First-principles data

[LAK on r2SCAN geometries] α-Ga2O3 (R-3c) doped with W on 6.25% of the Ga sites (2.6×10²¹ cm⁻³), neutral dopants in a periodic supercell, undoped r2SCAN lattice parameters, without SOC (remark: not checked against measurements): share of the conduction band edge on W = 2.4 %, spin splitting of the conduction band edge (minority minus majority) = 0.079 eV